DFT results

formula, space group, functional, remark, E_f [eV atom⁻¹], measured
L12 Fe3Au, -, MACE-MPA-0 (machine-learned potential), -, 0.14, -
lead zirconium titanium oxide (Pb3ZrTi2O9), "Pmm2, #25", SCAN, doubtful: it includes the strain energy of another functional's geometry, -2.66, -
Ta-Ru compound TaRu3, "Pm-3m, #221", DFT-LDA, doubtful: it includes the strain energy of another functional's geometry, -0.15, -
Zr3Bi, P63/mmc, PET-OMAD-S (machine-learned potential), -, -0.28, -
CaC6, Pm-3m, r2SCAN meta-GGA, -, 1.99, -
ordered K0.5Li0.5NbS3, "R32, #155", r2SCAN meta-GGA, doubtful: it includes the strain energy of another functional's geometry, -1.04, -
MgGeO3, "C2/m, #12", DFT (PBEsol), -, -2.16, "MgGeO3 (phase not stated): formation enthalpy -1208.3 kJ/mol, or -2.5046 eV/atom (298 K)"
strontium hafnium hydride (SrHfH6), "C2/m, #12", DFT-LDA, -, -0.51, -
Cu2NbN2Br, "P-6m2, #187", DFT (PBEsol), -, -0.21, -
Co3V4Sn4, P3m1, DFT (PBEsol), doubtful, -0.02, -
Sr6SnPbO2, Fm-3m, r2SCAN meta-GGA, doubtful: it includes the strain energy of another functional's geometry, -1.69, -
ordered W0.5Mo0.5N, "P-3m1, #164", r2SCAN meta-GGA, doubtful: it includes the strain energy of another functional's geometry, -0.37, -
ordered Ga0.5In0.5N, "P3m1, #156", DFT (PBEsol), -, -0.25, -
platinum telluride (PtTe), "R-3m, #166", r2SCAN meta-GGA, doubtful: it includes the strain energy of another functional's geometry, -0.40, -
Hf2ZrO6, Immm, WC, doubtful: it includes the strain energy of another functional's geometry, -3.61, -
Zn6Te5O, "P31m, #157", DFT (PBEsol), -, -0.50, -